DFT results

When Ag₂S₃(100) surface (space group Fdd2, no. 43) (15.0 Å thick film) is calculated with WC (remark: doubtful: it includes the strain energy of another functional's geometry), the surface energy is 0.52 J/m2.
When the (110) surface of InSn2Sb (space group I-42d) (9.3 Å film) is calculated with LDA (remark: doubtful: it includes the strain energy of another functional's geometry), the surface energy is 0.61 J/m2.